Computed values

| Crystal | System | Functional | Remark | +1/-1 trap level above the silicon valence band edge [eV] |
|---|---|---|---|---|
| interstitial hydrogen near the interfaces of a HfO$_2$/SiO$_2$ bilayer dielectric on Si(001) | d = 0.5 Å into a-SiO$_2$ from the lower Si(001) interface (#4), bound to 1 O (q = +1) and to 1 Si (q = -1) | r2SCAN | one site in one model; its depth differs with its charge; the same calculation in HSE06 missed its lab check | 0.17 |